Task: estimate the PBEsol result for a neutral Al vacancy (site 1 of 3) in Al<sub>4</sub>Pd<sub>3</sub>Y<sub>2</sub>Mg (P-4m2) (30-atom cell, chemical potentials of the pure elements).
Answer: formation energy 1.89 eV

Task: estimate the r2SCAN result for a neutral Pb vacancy (next to 1 S, 4 Se and 1 Te) in Pb4S2SeTe (Pm) (32-atom cell, from the pure elements) (remark: doubtful: it includes the strain energy of another functional's geometry).
Answer: formation energy 2.32 eV

Task: estimate the PBEsol result for a neutral Zn interstitial in Sr2AgZn4Ga3 (P-4m2) (30-atom cell, from the pure elements).
Answer: formation energy 1.36 eV

Task: estimate the PBEsol result for a neutral Pd-on-Ti antisite defect in InPdTi (P6<sub>3</sub>/mmc) (36-atom cell, chemical potentials of the pure elements).
Answer: formation energy -0.05 eV

Task: estimate the PBEsol result for a neutral Ag-on-Pd antisite defect (site 3 of 3) in AgPd<sub>4</sub>Ca<sub>2</sub>Sb<sub>3</sub> (P-4m2) (30-atom cell, chemical potentials of the pure elements).
Answer: formation energy 0.84 eV

Q: What does PET-OMat-S+D3(BJ) (machine-learned potential) give for a neutral tellurium-site vacancy (next to 3 Ga) in AuGa5Te8 (P-42m) (28-atom cell, from the pure elements)?
A: The formation energy is 1.93 eV.

Q: What does r2SCAN give for a neutral Pd vacancy (site 2 of 4) in BiPd<sub>9</sub>Ca<sub>2</sub> (P4/mmm) (24-atom cell, chemical potentials of the pure elements)?
A: The formation energy is 0.92 eV.

Task: estimate the r²SCAN+rVV10 result for a neutral O interstitial in NiGaSn (F-43m) (24-atom cell, from the pure elements).
Answer: formation energy 1.35 eV

Q: What does PBEsol give for neutral interstitial Ag in Ag<sub>2</sub>GeTe<sub>3</sub> (Cm) (30-atom cell, chemical potentials of the pure elements)?
A: The formation energy is 0.37 eV.

Q: What does PBEsol give for a neutral In-on-Te antisite (site 1 of 3) in In8Te3Se2S3 (Cm) (48-atom cell, from the pure elements)?
A: The formation energy is 0.44 eV.

Task: estimate the HSE06 result for a neutral Bi vacancy (7-fold site) in MnBi2Te4 (P-1) (28-atom cell, from the pure elements) (remark: not the ground state; doubtful: it includes the strain energy of another functional's geometry).
Answer: formation energy 2.55 eV

Task: estimate the vdW-DF-C09 result for a neutral Zr vacancy in PtZrS<sub>3</sub>Te (P3m1) (24-atom cell, chemical potentials of the pure elements) (remark: doubtful: it includes the strain energy of another functional's geometry).
Answer: formation energy 7.94 eV

Task: estimate the r2SCAN result for a neutral U vacancy in SnIrU (P-62m) (27-atom cell, chemical potentials of the pure elements) (remark: doubtful: it includes the strain energy of another functional's geometry).
Answer: formation energy 2.07 eV

Q: What does r2SCAN give for a neutral Ti vacancy (next to 7 Co, 1 Ta and 6 Ti) in Co<sub>5</sub>TaTi<sub>6</sub> (Immm) (24-atom cell, chemical potentials of the pure elements) (remark: doubtful: it includes the strain energy of another functional's geometry)?
A: The formation energy is 2.80 eV.

Task: estimate the r²SCAN+SOC result for a neutral Ge vacancy (site 1 of 2) in Si<sub>2</sub>GeSn (R3m) (32-atom cell, chemical potentials of the pure elements) (remark: doubtful: it includes the strain energy of another functional's geometry).
Answer: formation energy 1.86 eV

Task: estimate the r²SCAN+rVV10 result for a neutral Se vacancy in a sheet of HgSe (32-atom cell, Hg-rich) (remark: doubtful: it includes the strain energy of another functional's geometry).
Answer: formation energy 0.97 eV